Calculated properties

Q: What does r2SCAN give for the (10-1) surface of Li2TeS3 (P21/c)?
A: The surface energy is 0.24 J/m2.

Task: estimate the the study of doping limits (r2SCAN+rVV10, against HSE06's band edges) result for cadmium selenide (Pa$\bar{3}$, #205).
Answer: p-type doping limit above the valence-band top -0.26 eV and n-type doping limit below the conduction-band bottom -1.24 eV

Q: What does r2SCAN give for Hf$_{2}$TiAu$_{2}$C$_{2}$ (R$\bar{3}$m, #166) (remark: with spin-orbit coupling)?
A: The energy above competing phases is 77 meV/atom.

Q: What does derived from HSE06, and from the study of a defect (r2SCAN+rVV10, against HSE06's band edges, with one trapped carrier's self-interaction removed) give for a Li substitutional on Zn (LiZn) in Cs$_{2}$CdZn$_{5}$O$_{7}$ (Pmn2$_{1}$, #31)?
A: The distance of the dopant's acceptor level from the nearer band edge is 0.70 eV.